{"compound": "MoUO₅", "space_group": "Pcca", "method": "r2SCAN+U", "ratio of bulk to shear moduli (K/G)": 2.38, "longitudinal speed of sound [km s⁻¹]": 6.04, "speed of sound (transverse waves) [km s⁻¹]": 3.14, "average speed of sound [km s⁻¹]": 3.51, "Θ_D [K]": 434, "amorphous limit of the lattice thermal conductivity [W m⁻¹ K⁻¹]": 1.2}
{"compound": "NdNiB5O10", "space_group": "P21/c", "method": "r2SCAN+U", "stiffness coefficient c44 [GPa]": 111, "stiffness coefficient c55 [GPa]": 90.1, "stiffness coefficient c66 [GPa]": 95.8, "stiffness coefficient c15 [GPa]": 41.6, "stiffness coefficient c25 [GPa]": 10.7, "stiffness coefficient c35 [GPa]": 3.2}
{"compound": "Al₃Pt₁₂Ta", "space_group": "P4/mmm", "method": "DFT-r2SCAN", "free-carrier plasma energy without interband screening [eV]": 2.89, "smallest principal Drude plasma energy ħω_p [eV]": 2.60, "absorptance averaged over the solar spectrum in the opaque limit [%]": 42, "visible light transmission (VLT) through a 10 nm film [%]": 11, "spectral width of the hyperbolic regime [eV]": 0.00, "average imaginary part of the interband relative permittivity (800–2500 nm)": 27}
{"compound": "C₄H₆O₂N₂", "space_group": "Pc", "method": "r2SCAN+rVV10", "shortest H–O bond length [Å]": 1.00, "shortest H–N bond length [Å]": 1.02, "shortest C–H bond length [Å]": 1.09, "shortest C–N bond length [Å]": 1.15, "shortest C–O bond length [Å]": 1.24}
{"compound": "Au₅Pd₆Ta", "space_group": "Cmmm", "method": "DFT-r2SCAN", "g(E_F) [per eV per atom]": 0.28}
{"compound": "InAu₆CuBa₂", "space_group": "C2/m", "method": "DFT-r2SCAN", "mean Bader charge on barium atoms [e]": 1.43, "mean Bader charge on copper atoms [e]": 0.25, "mean Bader charge on gold atoms [e]": -0.62, "mean Bader charge on indium atoms [e]": 0.63}
{"compound": "C₄H₈GeO₈", "space_group": "P2₁/c", "method": "r2SCAN+rVV10", "calculated min. direct gap [eV]": 5.56}
{"compound": "Bi₂Pd₉Y", "space_group": "P4/mmm", "method": "DFT-r2SCAN", "stiffness coefficient c11 [GPa]": 195, "stiffness coefficient c12 [GPa]": 109, "stiffness coefficient c13 [GPa]": 117, "stiffness coefficient c33 [GPa]": 188, "stiffness coefficient c44 [GPa]": 57.3, "stiffness coefficient c66 [GPa]": 46.9}
{"compound": "scandium(III) telluride", "space_group": "R3̄c", "method": "DFT-HSE06", "calculated band-gap energy [eV]": 0.99}
{"compound": "TaC₂H₆TeCl₅", "space_group": "Cmc2₁", "method": "r2SCAN+rVV10", "VB1–VB2 splitting [eV]": 0.00}
{"compound": "InLiSiF₆", "space_group": "P312", "method": "r2SCAN + SOC", "band gap E_g including spin-orbit coupling (r2SCAN) [eV]": 4.12}
{"compound": "Ba2ZnAs2", "space_group": "Ibam", "method": "r2SCAN+rVV10", "stiffness coefficient c44 [GPa]": 14.2, "stiffness coefficient c55 [GPa]": 21.0, "stiffness coefficient c66 [GPa]": 19.0}